First-principles data

Formula; Symmetry; System; Functional; Remark; Result
RuRh2In3; I4/mmm; I4/mmm order with 67% unlike pairs; LDA; doubtful: it includes the strain energy of another functional's geometry; formation energy -0.25 eV/atom
monoclinic Zn3MgS3Se; Cm; -; evGW0@r2SCAN; -; computed band gap 3.75 eV
Hg2PoTe; P4/mmm; +1% uniaxial strain along [110]; HSE12; -; volume 29.2 Å³/atom
monoclinic AlZnCu4; C2/m; -; PBEsol; -; "density of states within about 0.2 eV of the Fermi level 0.273 states/eV per atom; shear modulus (Hill average) 43.59 GPa; Young's modulus (Hill average) 119.0 GPa; Poisson's ratio (Hill average) 0.364; longitudinal speed of sound in a polycrystal 5.078 km/s; transverse speed of sound in a polycrystal 2.346 km/s"
tetragonal Co4FeMn3; P4/mmm; -; PET-OMat-S (machine-learned potential); -; "elastic constant C44 116.0 GPa; Poisson's ratio (Hill average) 0.260; longitudinal speed of sound in a polycrystal 5.933 km/s; transverse speed of sound in a polycrystal 3.378 km/s; elastic Debye temperature 493.1 K"
Sc2Au2Zn3; C2/m; -; r2SCAN; -; "lattice constant a 9.481 Å; lattice constant b 4.344 Å; lattice constant c 6.376 Å; density 9.166 g/cm³; mean distance to the nearest neighbour 2.630 Å; β of the conventional cell 110.2 °"
monoclinic Pt2K4Te3Se; Cm; -0.8% biaxial strain in the (100) plane; AM05; doubtful; electron effective mass 0.40 m_e
tetragonal Al4Ni5W; P4/mmm; +1.5% biaxial strain in the (001) plane; r2SCAN; -; computed band gap 0.00 eV